At the r²SCAN level, NbRu3Ge2 [P4/mmm] shows an electronic DOS in a window of about ±0.4 eV centered on the Fermi energy of 0.550 states/eV per atom.
At the BEEF-vdW level, a neutral Va_F center (site 1 of 6) in a sheet of ZnBi₂F₁₂ (30-site supercell) (remark: doubtful: the moment doesn't fit the electron count, so bands are partly filled on this k-mesh) shows a total magnetic moment per cell of 0.500 μ_B and a maximum local spin moment of 0.097 μ_B.
At the r2SCAN+SOC level, tetragonal AgIn₈ [I4/mmm] shows an electronic DOS in a window of about ±0.2 eV centered on the Fermi energy of 0.421 states/eV per atom.
According to r2SCAN+D3(BJ), Si2Sb2TeS5 [P1] has a formation enthalpy of -0.4 eV atom⁻¹.
At the GGA-PBEsol level, a (100) surface slab of Ti₂Pd₂In (~11 Å thick, indexed on the ordered crystal's axes, outermost Pd replaced by Ag) shows a mean nearest-neighbor separation of 2.669 Å, a thickness d from the bottommost to the topmost atom of 9.601 Å and a nearest-neighbor distance between a substituted site and the rest of the film of 2.750 Å.
According to GGA-PBEsol, a Ca_Ba center in hexagonal BaLaZn₄ [P6/mmm] (with 11.1% calcium) has an electronic DOS in a window of about ±0.4 eV centered on the Fermi energy of 0.741 states/eV per atom.
At the DFT-LDA level, a neutral Va_F center in rhombohedral IrAlF₆ [R3̄] (32-site supercell) shows a calculated maximum bandgap in the neighbourhood of the Fermi energy of 0.430 eV and a calculated energy gap between occupied and unoccupied states of 0.430 eV.
At the HSE level, monoclinic Ag₃F₈ [P2₁/c] shows an electronic DOS in a window of about ±0.4 eV centered on the Fermi energy of 0.223 states/eV per atom.
At the r2SCAN+rVV10+SOC level, the monoclinic Cs₂Al₂P₂S(010) surface [C2/m] (9.9 Å slab) (remark: doubtful: it includes the strain energy of another functional's geometry) shows a surface energy σ of 0.6 J/m2.
According to HSE, monoclinic Ni₆Au₂Sn₇Pb₅ [Pm] has an electronic DOS in a window of about ±0.4 eV centered on the Fermi energy of 0.344 states/eV per atom.
At the MS2 level, cubic HfGe [Fm3̄m] shows an electronic DOS in a window of about ±0.4 eV centered on the Fermi energy of 0.278 states/eV per atom.
At the PET-OMAD-S (machine-learned potential) level, Mg2AlNb6C3 [Cm] shows a mean atomic volume of 15 Å³/atom.
According to r²SCAN, a neutral C interstitial in BaZnBiSb [C2/m] (32-atom cell) has a largest atomic shift in the host crystal of 0.263 Å.
At the HSE12s level, a (100) surface slab of Rb₂PBr₅ (~12 Å thick, indexed on the ordered crystal's axes, outermost Br replaced by I) shows an electron affinity of 3.4 eV.
At the HSE level, orthorhombic La₃Y₂Au₃ [Immm] shows an electronic DOS in a window of about ±0.2 eV centered on the Fermi energy of 0.728 states/eV per atom.
At the N12 level, a Bi_Si center in tetragonal LaCu₂GeSi [I4mm] (1 of 5 replaced) shows an electronic DOS in a window of about ±0.4 eV centered on the Fermi energy of 0.282 states/eV per atom.